MoSTe (P-6m2) by rVV10 → formation enthalpy -0.5 eV per atom
ZrVAl2 (P4/mmm) by r²SCAN → (ρλ)_c 13.17 10⁻¹⁶ Ω m²